Simulation summary

SiF₂I₂(a) → SiFI₂(a) + F(a) on the Si-terminated (111) face of TiSi₂, Strukturbericht C54 by optB88-vdW//rev-vdW-DF2 (remark: the same calculation in rev-vdW-DF2 missed its lab check; a lower path, on which other bonds change too, may exist; only an estimate, as no saddle converged) => E_a from the adsorbed reactant 0.77 eV, energy of the activated complex relative to the reactant in the gas phase 0.19 eV
hydroxylated (-111) surface of monoclinic HfO2 with 2.3 terminal OH/nm² and 2.3 bridging OH/nm², band of the O-H stretch of hydrogen-bonded OH bonded to two Hf (one mode per cell) at the reacting site after the step O-H* + O-HfCl3* → (O)2HfCl2* + HCl (earlier: HfCl4 binds at O-H and loses Cl as HCl), supercell cross-section 1.3 nm² by rev-vdW-DF2 (remark: the product may have lower forms) => average length of the bonds undergoing the stretching vibration 1.011 Å
t-phase ZrO2 (P42/nmc) with 9.38% Mn (cation-site basis) and 4.69% compensating O vacancies (O-site basis), fully relaxed, single Zr29Mn3O61 SQS by HSE (remark: the same calculation in r2SCAN+rVV10 missed its lab check; an electronic state is unsure) => ε_r^S (static, mean) 39.7, lowest principal low-frequency permittivity at constant strain, electronic plus ionic 23.5, second-largest principal static permittivity at constant strain 43.6, ε_max^S (static, largest principal value) 51.9
amorphous In-Ga-Zn oxide (In:Ga:Zn = 10:1:1), O atom (bonded to 4 In; 3.96 Å from the defect) at an O vacancy holding one H (charge -1; as H on metal; the missing O was bonded to 3 In; nearest metals In at 2.1 Å, In at 2.1 Å, In at 3.1 Å, In at 3.6 Å and Ga at 3.7 Å) by HSE06 on r2SCAN geometries (remark: such values missed their lab check; a learned potential made the glass; it may ionize in a larger cell; metals trap two of the electrons, and in HSE06 such forms are almost never as stable as charge +1; includes a lasting rearrangement of the glass) => oxygen-17 quadrupolar coupling C_Q 1.69 MHz
Ca/Ta co-substituted wurtzite AlN with cation-site fractions of 33.3% Ca and 16.7% Ta, zero external stress, random alloy modelled by one Al24Ca16Ta8N48 SQS, no domain walls by HSE (remark: not checked against measurements) => piezoelectric stress constant e31 -0.33 C/m², piezoelectric stress constant e15 -0.27 C/m², e31,f piezoelectric coefficient of a substrate-clamped film -1.71 C/m²
diamond cubic Si (space group Fd-3m), interstitial Os, charge 0, spin 1, about Td symmetry, nucleus: Os with 10 Si at 2.45 to 2.72 Å, part of the defect and with the most spin by HSE (remark: transition-metal guests' couplings missed their lab check; the orbital term is left out, and may be large; the isotropic part lacks core polarization; in a test radical the isotropic part was over 25% off the all-electron value) => ¹⁸⁹Os anisotropic hyperfine parameter b (A_∥ = a + 2b) 0.00 MHz
wurtzite-structure AlN with 8.33% of its cation sites occupied by Y, (0001) film, +2% biaxial strain, one Al44Y4N48 SQS by r²SCAN (remark: not checked against measurements) => basal-plane static dielectric constant at fixed strain 8.86, κ_33 (static, fixed strain) 10.79
ordered Hf0.5Zr0.5O2 (space group Pc), Ag(Hf) center, alloy with ordered site occupancies, energetically preferred defect structure taken separately for each charge by DD-r2SCAN (remark: not checked against measurements) => relaxation volume in charge state -3 with the Fermi level at the valence band maximum 13.0 Å^3, relaxation volume ΔV_rel of the -3 charge state, Fermi energy at the conduction band edge 6.6 Å^3, biaxial strain coefficient of the formation energy ((001) plane, tensile strain positive) in charge state -3, Fermi energy at the valence-band maximum -202 meV/%, formation energy change per unit tensile strain under [100] uniaxial stress, q = -3, E_F at the valence band maximum -7 meV/%
splitting of chemisorbed or physisorbed Si(CH3)(CHCH2) into SiCHCH2* + CH3* on aluminum-terminated θ-CuAl2(001) by optB88-vdW//rev-vdW-DF2 (remark: the same calculation in rev-vdW-DF2 missed its lab check) => E_a from the adsorbed reactant 1.29 eV
gas-phase reaction Sb(NHtBu)3 → Sb(NH2)(NHtBu)2 + Me2C=CH2 by PBE0-D3(BJ) => magnitude of the imaginary vibrational frequency at the first-order saddle point 913 cm^-1, d(C-H) of the breaking bond in the transition state 1.714 Å, d(N-C) of the breaking bond in the transition state 1.574 Å, d_TS(N-H), forming bond 1.129 Å
nitrogen-doped diamond (Fd-3m, 0.781% of C sites substituted, 1.4×10²¹ cm⁻³), regular array of uncharged dopant atoms, r2SCAN-optimized cell of the undoped host, site point group 3m, spin-orbit effects omitted by LAK on r2SCAN geometries (remark: not checked against measurements) => minority-spin energy shift of the lowest split CBM component (doped minus undoped) -0.351 eV, share of the minority-spin CBM spectral weight carried by the lowest split level 28 %, energy of the second-lowest minority-spin CBM-derived level relative to the undoped CBM -0.045 eV, spectral weight of the 2nd-lowest sublevel of the split CB edge for minority spin 49 %, shift on doping of the third-lowest level into which the conduction band edge splits (minority spin) 0.361 eV, spectral weight of the third-lowest level into which the conduction band edge splits (minority spin) 20 %
bare (111) surface of Cu2O, ordered monolayer of the phosphonic acid C10H6F17O3P (R-PO(OH)2 → RPO3H* + H*, R = 1H,1H,2H,2H-perfluorodecyl, H* on a surface anion), 2.15 × 10¹⁴ molecules/cm², 2 per cell by rev-vdW-DF2 (remark: this kind of calculation missed its lab check; a non-stoichiometric surface may be more stable; a proton has passed between the heads, so the equation gives their average form; includes a rearrangement of the surface) => molecular layer thickness, taken as the vertical distance from the uncoated surface's top atom to the layer's top atom, H not counted 10.5 Å